First-principles data

At the r2SCAN+rVV10 level, one H2O molecule in ZrSiO4 glass (most favorable site in one cell, center to nearest glass atom 2.42 Å before insertion, shortest contact after insertion 1.60 Å for H–O) (remark: not checked against measurements; a learned potential made the glass; bonds of the glass change; for the intact gas, which may also react with the glass) shows a gas insertion energy E_ins (w.r.t. the free gas, negative for binding) of -1.29 eV and a ZPE correction to the solution energy of 0.13 eV.
At the DFT (r2SCAN) level, an added Li atom in a-TeO2 (q = +1 e, Fermi level in mid-gap, arithmetic mean over the global-minimum sites of the cells) (remark: not checked against measurements; a learned potential made the glass) shows a heat of solution relative to bulk Li of -2.86 eV and an incorporation energy relative to an isolated Li atom of -4.43 eV.